Calculated properties

BLYP predicts that PdAgCuO4 in Imma, orthorhombic ((001) in-plane biaxial strain of +1%) has a density of states within about 0.4 eV of the Fermi level of 0.500 states/eV per atom.
DFT-PBEsol gives CuIrAl10 in Pmmm, orthorhombic (shear strain of +6.75% between the [010] and [001] directions) a density of states within about 0.4 eV of the Fermi level of 0.342 states/eV per atom, an energy relative to the unstrained cell of 6.854 meV/atom and a shear stress of 2.268 GPa.
DFT-PBEsol predicts that cubic ScB12 (P = 3 GPa) has a density of states within about 0.4 eV of the Fermi level of 0.079 states/eV per atom.
DFT (r2SCAN) predicts that ordered Ti2IrSi1.5Ge0.5 in Cm, monoclinic has a density of states within about 0.4 eV of the Fermi level of 0.486 states/eV per atom and an energy relative to the Amm2 order of -0.396 meV/atom.
hybrid DFT (HSE06) gives RbK2P in P4/mmm, tetragonal (P4/mmm atomic arrangement with 67% mixed pairs) a density of states within about 0.4 eV of the Fermi level of 0.330 states/eV per atom.
TM predicts that Mg3WPt12 in P4/mmm, tetragonal has a density of states within about 0.4 eV of the Fermi level of 0.671 states/eV per atom.
TM gives PdNi5Te6Se2 in R3m, rhombohedral (P = 2 GPa) a density of states within about 0.4 eV of the Fermi level of 0.600 states/eV per atom.
rev-vdW-DF2 predicts that Hf2Sn3Se10 in C2/m (+1.5% biaxial strain in the (001) plane) has a density of states within about 0.4 eV of the Fermi level of 0.333 states/eV per atom, an energy relative to the unstrained cell of 2.345 meV/atom and a mean in-plane stress, positive in tension of 0.978 GPa.